DFT results

Calculations on the (015) surface of Fe10OF19 (space group Amm2) with r2SCAN+U+rVV10 yield a surface energy of 0.89 J/m².